Calculated properties

L12 TiZn3 (space group Pm-3m) | PBEsol | K0: 114 GPa
monoclinic SnMg4SiO8 (space group P2/m) | rigid-ion Morse (force field) | K0: 157 GPa